{"formula": "CsKCdSn", "sg": "Amm2", "case": "neutral Cs vacancy, 32-atom cell", "xc": "HSE12", "theoretical largest eigenvalue gap in the neighborhood of the Fermi level [eV]": 0.239, "max. atomic spin moment ms [Bohr magnetons]": 0.209}
{"formula": "hexagonal WC", "sg": "P6̄m2, No. 187", "case": "Mg-on-W substitution, 6.25% Mg doping", "xc": "HSE06", "electronic DOS in a window of about ±0.4 eV centered on the Fermi energy [states/eV per atom]": 0.202}
{"formula": "(100)-oriented Cd₃SnSe₄ surface", "sg": "I4̄2m, No. 121", "case": "12.5 Å thin film", "xc": "r2SCAN", "EA [eV]": 4.78}
{"formula": "Rb2MgCl2I2", "sg": "I4/mmm", "case": "S substituting for I, 1 in 10", "xc": "r2SCAN+D3(BJ)", "total spin magnetic moment of the cell [Bohr magnetons]": 1, "max. atomic spin moment ms [Bohr magnetons]": 0.660}
{"formula": "(100)-oriented Mg₆RhAg surface", "sg": "I4/mmm, No. 139", "case": "9.1 Å thin film", "xc": "PBEsol", "electronic DOS in a window of about ±0.2 eV centered on the Fermi energy [states/eV per atom]": 0.445}
{"formula": "(010)-oriented Cu₂InSeS₂ surface", "sg": "Cc, No. 9", "case": "11.6 Å thin film", "xc": "HSE06", "theoretical VBM–CBM gap [eV]": 0.00}
{"formula": "(010)-oriented YScInN₃ surface", "sg": "Pmmn, No. 59", "case": "11.8 Å thin film", "xc": "HSE06", "theoretical VBM–CBM gap [eV]": 2.19}
{"formula": "HfB₂", "sg": "P3̄m1, No. 164", "xc": "HISS", "electronic DOS in a window of about ±0.4 eV centered on the Fermi energy [states/eV per atom]": 0.074}
{"formula": "ScAgPtO₄", "sg": "Imma, No. 74", "case": "neutral Ag vacancy defect, 28-atom supercell, referenced to the pure elements", "xc": "MACE-MPA-0 (machine-learned potential)", "defect formation enthalpy ΔHf [eV]": 0.20}
{"formula": "Zr₂PdAl₃", "sg": "R3̄m, No. 166", "case": "vanadium-on-Zr substitution, site fraction 1/8", "xc": "MS-PBEl", "electronic DOS in a window of about ±0.4 eV centered on the Fermi energy [states/eV per atom]": 0.691, "spin polarization near EF [%]": -7.56, "total spin magnetic moment of the cell [Bohr magnetons]": 4.455, "max. atomic spin moment ms [Bohr magnetons]": 2.310}
{"formula": "Pd₉ZnBi₂", "sg": "P4/mmm, No. 123", "xc": "r2SCAN+D3(BJ)+SOC", "electronic DOS in a window of about ±0.4 eV centered on the Fermi energy [states/eV per atom]": 0.481}
{"formula": "Hf₂TiGeO₈", "sg": "Pmmm, No. 47", "case": "neutral O vacancy defect (next to 1 Hf and 2 Ti), 36-atom supercell", "xc": "r2SCAN", "remark": "doubtful: the moment doesn't fit the electron count, so bands are partly filled on this k-mesh", "total spin magnetic moment of the cell [Bohr magnetons]": 0.778, "max. atomic spin moment ms [Bohr magnetons]": 0.436}